With DFT-r2SCAN, we obtain for Crᵢ migration in RuSi in Pm3̄m (remark: not checked against measurements; too small to resolve in some methods) a barrier to long-range 3D migration of 0.21 eV and a migration barrier for purely interstitial diffusion, without occupying a host lattice site of 0.21 eV. With optB86b-vdW on r2SCAN geometries, we obtain for Pdᵢ migration in HfN in Fm3̄m (remark: not checked against measurements) a barrier to long-range 3D migration of 1.14 eV, a transition-state solution energy of Pd, highest saddle, vs. elemental bulk Pd of 9.79 eV, a ΔE (true interstitial − most stable form, on a host atom's site) of 1.08 eV and a migration barrier for purely interstitial diffusion, without occupying a host lattice site of 0.06 eV. Calculations on Mgᵢ migration in Ta₄N₅ in I4/m with optB86b-vdW on r2SCAN geometries (remark: not checked against measurements; a lower path may be missing) yield an activation energy for migration in the [001] direction of 4.69 eV, an Em (3D), upper bound of 5.32 eV and a transition-state solution energy of Mg, highest saddle, vs. elemental bulk Mg of 4.18 eV. Calculations on Cu migration by the vacancy mechanism in Ag in Fm-3m (on Ag's site, paired with a vacancy of Ag) with DFT-r2SCAN (remark: not checked against measurements) yield a barrier to long-range 3D migration of 0.61 eV, a peak energy of the highest impurity–vacancy exchange step, measured from the most strongly bound impurity–vacancy pair of 0.61 eV and a solute–vacancy binding enthalpy at 0 K (positive when the pair is bound) of 0.01 eV. Calculations on diffusion of the interstitial Cu along the Σ9 (221)[1-10] symmetric tilt grain boundary in rock-salt TiN with RPBE (remark: not checked against measurements; a path might leave an antisite behind) yield an energy barrier to migration along [114̄] of 4.14 eV, a lowest-direction migration energy relative to bulk of 0.28 eV and a migration barrier in the easiest direction minus the bulk's, plus the segregation energy of -5.73 eV. With PBEsol on r2SCAN geometries, we obtain for vacancy-mediated migration of molybdenum in TiSi₂ in Cmcm (substituting for Ti, with an Ti vacancy partner, cell setting a < c < b) (remark: not checked against measurements; activation energies built on it missed their lab check) an activation energy for migration in the [001] direction of 5.29 eV, an upper bound on the migration barrier within the (010) plane of 5.66 eV, an Em (3D), upper bound of 7.12 eV and a peak energy of the highest impurity–vacancy exchange step, measured from the most strongly bound impurity–vacancy pair of 5.29 eV. Calculations on Geᵢ migration in MoN in Pnma (axes b < c < a) with PBEsol on r2SCAN geometries (remark: not checked against measurements; the perfect host can distort, which makes this less sure) yield an activation energy for migration in the [010] direction of 3.20 eV, an Em in the (100) plane of 3.25 eV, an Em (3D), upper bound of 3.96 eV, a transition-state solution energy of Ge, highest saddle, vs. elemental bulk Ge of 10.07 eV, a ΔE (true interstitial − most stable form, on a host atom's site) of 2.33 eV and a migration barrier for purely interstitial diffusion, without occupying a host lattice site of 2.96 eV. With DFT-r2SCAN, we obtain for vacancy-mediated migration of iridium in MoSi₂ in I4/mmm (begun from Ir on an Si site and an Si vacancy, lowest pair configuration with Ir relocated to an Mo site) (remark: not checked against measurements; an upper bound; activation energies built on it missed their lab check) an Em in the (001) plane of 1.45 eV and an Em (3D), upper bound of 3.79 eV. Calculations on diffusion of the pair of substitutional C and a vacancy on Si sites along the coincidence interface of tetragonal WSi2(110) with Ti-terminated TiN(111) (4:9 coincidence cell, rotation angle 0.2°, TiN strained by 1.2% and 0.4%) with RPBE (remark: the same calculation in r2SCAN missed its lab check; an idealized interface) yield an energy barrier to migration along [1̄11] of 1.96 eV, an Ea for in-plane migration perpendicular to [1̄11] of 1.96 eV, a lowest-direction migration energy relative to bulk of 0.17 eV and a migration barrier in the easiest direction minus the bulk's, plus the segregation energy of -0.90 eV. Calculations on diffusion of the Mo vacancy along the coincidence interface of tetragonal MoSi2(110) with N-terminated TiN(111) (4:9 coincidence cell, rotation angle 0.1°, TiN strained by 0.9% and 0.6%) with DFT-PBEsol (remark: the same calculation in r2SCAN missed its lab check; an idealized interface; not relaxed in its magnetic state) yield an energy barrier to migration along [1̄11] of 1.97 eV, an Ea for in-plane migration perpendicular to [1̄11] of 1.97 eV, a lowest-direction migration energy relative to bulk of -3.66 eV and a migration barrier in the easiest direction minus the bulk's, plus the segregation energy of -6.14 eV. With optB86b-vdW on r2SCAN geometries, we obtain for Ta migration by the vacancy mechanism in NbN in P-6m2 (on Nb's site, paired with a vacancy of Nb) (remark: not checked against measurements; activation energies built on it missed their lab check) an activation energy for migration in the [001] direction of 3.14 eV, an Em (3D), upper bound of 3.39 eV and a peak energy of the highest impurity–vacancy exchange step, measured from the most strongly bound impurity–vacancy pair of 2.09 eV. With RPBE, we obtain for Σ3 (112)[11̄0] symmetric tilt grain-boundary diffusion of the substitutional Ru–vacancy pair, vacancy on Al sites, in CsCl-type IrAl (remark: not checked against measurements; the defect's lowest form includes an antisite, and might come apart; a path might leave an antisite behind; not relaxed in its magnetic state; may depend on the cell's width) an energy barrier to migration along [111̄] of 3.21 eV, a lowest-direction migration energy relative to bulk of -1.06 eV and a migration barrier in the easiest direction minus the bulk's, plus the segregation energy of -1.56 eV. Calculations on vacancy-mediated migration of potassium in NbSi₂ in P6₂22 (replacing silicon, with a silicon-site vacancy as its partner) with optB86b-vdW on r2SCAN geometries (remark: not checked against measurements; activation energies built on it missed their lab check) yield an activation energy for migration in the [001] direction of 2.21 eV, an Em (3D), upper bound of 2.50 eV and a peak energy of the highest impurity–vacancy exchange step, measured from the most strongly bound impurity–vacancy pair of 2.09 eV. Calculations on grain-boundary diffusion of interstitial C along the Σ5 (210)[001] STGB of CsCl-type RuAl with DFT-r2SCAN (remark: not checked against measurements) yield an energy barrier to migration along [001] of 0.78 eV, an energy barrier to migration along [12̄0] of 2.45 eV, a lowest-direction migration energy relative to bulk of -0.93 eV and a migration barrier in the easiest direction minus the bulk's, plus the segregation energy of -1.54 eV. With DFT-HSE06, we obtain for Ti migration by the interstitial mechanism in alpha-quartz GeO2 in P3121 (path: the lowest for long-range travel along one line, charge +4) (remark: not checked against measurements) an activation energy for migration of 1.11 eV. With PBEsol on r2SCAN geometries, we obtain for Re migration by the vacancy mechanism in Ni3Si in Pm-3m (on Ni's site, paired with a vacancy of Ni) (remark: not checked against measurements; activation energies built on it missed their lab check) a barrier to long-range 3D migration of 1.16 eV and a peak energy of the highest impurity–vacancy exchange step, measured from the most strongly bound impurity–vacancy pair of 1.10 eV. Calculations on diffusion of the interstitial H along the (11-22) twin boundary in WC-type TaN with RPBE (remark: not checked against measurements) yield an energy barrier to migration along [11̄00] of 2.26 eV, an energy barrier to migration along [112̄3̄] of 0.35 eV, a lowest-direction migration energy relative to bulk of -1.54 eV and a migration barrier in the easiest direction minus the bulk's, plus the segregation energy of -2.98 eV. With DFT-HSE06, we obtain for Mnᵢ migration in ZB GaAs (path: the lowest for long-range travel, charge +1) an activation energy for migration of 0.31 eV. With optB86b-vdW on r2SCAN geometries, we obtain for vacancy-mediated migration of bismuth in V₂N in P3̄1m (replacing vanadium, with a vanadium-site vacancy as its partner) (remark: not checked against measurements; activation energies built on it missed their lab check) an Em in the (001) plane of 3.66 eV, an Em (3D), upper bound of 3.95 eV and a peak energy of the highest impurity–vacancy exchange step, measured from the most strongly bound impurity–vacancy pair of 3.02 eV. Calculations on diffusion of the Li_Ca-V_Ca complex in α-CaF₂ (path: the lowest for long-range travel, charge -3) with DFT-HSE06 (remark: the pair may not be bound; not checked against measurements) yield an activation energy for migration of 1.62 eV, a volume of migration, defined as +∂Em/∂p of 8.3 Å^3, a minimum ∂Em/∂ε_biax over orientations, (001) plane, tensile strain positive of -150 meV/%, a highest slope of migration energy vs. tensile biaxial strain in the (001) plane among hop orientations of 37 meV/%, a lower limit over orientations of the slope of hopping barrier versus tensile strain, uniaxial loading along [110] of -66 meV/% and a maximum strain derivative of the migration barrier over orientations, uniaxial stress along [110] (tensile strain positive) of 59 meV/%. Calculations on vacancy-mediated migration of silver in AlRh in Pm3̄m (replacing aluminum, with an aluminum-site vacancy as its partner) with RPBE on r2SCAN geometries (remark: not checked against measurements; activation energies built on it missed their lab check) yield a barrier to long-range 3D migration of 2.26 eV and a peak energy of the highest impurity–vacancy exchange step, measured from the most strongly bound impurity–vacancy pair of 2.26 eV. With DFT-HSE06, we obtain for diffusion of the F_O-V_O complex in ZrSiO₄ in I4₁/amd (path: the lowest for long-range travel, charge +1) (remark: not checked against measurements) an activation energy for migration of 4.26 eV. With DFT-r2SCAN, we obtain for diffusion of the S_C-V_C complex in diamond (C) (path: the lowest for long-range travel, charge 0) an activation energy for migration of 7.89 eV. With RPBE on r2SCAN geometries, we obtain for vacancy-mediated migration of copper in ZrSi₂ in Cmcm (substitutional on the Si site, bound to V_Si, lattice parameters c < a < b) (remark: not checked against measurements; activation energies built on it missed their lab check) an activation energy for migration in the [001] direction of 1.06 eV, an upper bound on the migration barrier within the (010) plane of 1.12 eV, an Em (3D), upper bound of 1.76 eV and a peak energy of the highest impurity–vacancy exchange step, measured from the most strongly bound impurity–vacancy pair of 1.06 eV. With optB86b-vdW on r2SCAN geometries, we obtain for Os migration by the vacancy mechanism in Ru2Al3 in I4/mmm (on Ru's site, paired with a vacancy of Ru) (remark: not checked against measurements; an upper bound; activation energies built on it missed their lab check) an Em in the (001) plane of 2.96 eV, an Em (3D), upper bound of 6.93 eV and a peak energy of the highest impurity–vacancy exchange step, measured from the most strongly bound impurity–vacancy pair of 2.87 eV. With DFT-r2SCAN, we obtain for vacancy-mediated migration of palladium in WC in P6̄m2 (replacing carbon, with a carbon-site vacancy as its partner) (remark: not checked against measurements; an upper bound; activation energies built on it missed their lab check) an Em in the (001) plane of 3.86 eV, an Em (3D), upper bound of 5.14 eV and a peak energy of the highest impurity–vacancy exchange step, measured from the most strongly bound impurity–vacancy pair of 1.42 eV. Calculations on the W adatom on Si/W-terminated C11b WSi2(103) (ideal cut) with DFT-PBEsol (remark: the same calculation in r2SCAN missed its lab check on pure metals' adatoms; its lowest form is W on Si's site plus Si adatom; a lower path may exist; may not be converged with the cell's size; this ideal face wouldn't be stable in equilibrium) yield a barrier height for migration crosswise to [010] of 1.71 eV, a sum of formation and migration energies for diffusion across [010], stoichiometric composition at 300 °C of 3.56 eV and a transition-state energy relative to the unreconstructed defect for migration perpendicular to [010] of 1.30 eV. With optB86b-vdW on r2SCAN geometries, we obtain for vacancy-mediated migration of platinum in Al₂Cu in I4/mcm (begun from Pt on an Al site and an Al vacancy, lowest pair configuration with Pt relocated to an Cu site) (remark: not checked against measurements; activation energies built on it missed their lab check) an activation energy for migration in the [001] direction of 0.85 eV, an Em (3D), upper bound of 0.98 eV and a peak energy of the highest impurity–vacancy exchange step, measured from the most strongly bound impurity–vacancy pair of 0.85 eV. With PBEsol on r2SCAN geometries, we obtain for vacancy-mediated migration of ruthenium in AlOs in Pm3̄m (replacing osmium, with an osmium-site vacancy as its partner) (remark: not checked against measurements; an upper bound; activation energies built on it missed their lab check) a barrier to long-range 3D migration of 2.98 eV and a peak energy of the highest impurity–vacancy exchange step, measured from the most strongly bound impurity–vacancy pair of 2.54 eV. Calculations on Be migration by the interstitial mechanism in Mo3Si in Pm-3n with PBEsol on r2SCAN geometries (remark: not checked against measurements) yield a barrier to long-range 3D migration of 0.09 eV and a transition-state solution energy of Be, highest saddle, vs. elemental bulk Be of 4.60 eV. With r2SCAN+rVV10, we obtain for diffusion of the interstitial O along the coincidence interface of Al-terminated θ-CuAl2(001) with two sheets of graphene (matched at 3:20 surface cells, rotated by 15°, graphene strained by 3.5% and -0.4%) (remark: the same calculation in r2SCAN missed its lab check; an idealized interface) an energy barrier to migration along [010] of 1.86 eV, an energy barrier to migration along [1̄00] of 1.86 eV, a lowest-direction migration energy relative to bulk of 0.47 eV and a migration barrier in the easiest direction minus the bulk's, plus the segregation energy of -0.04 eV. Calculations on vacancy-mediated migration of potassium in Al₂Au in Fm3̄m (replacing aluminum, with an aluminum-site vacancy as its partner) with RPBE on r2SCAN geometries (remark: not checked against measurements; activation energies built on it missed their lab check) yield a barrier to long-range 3D migration of 1.12 eV.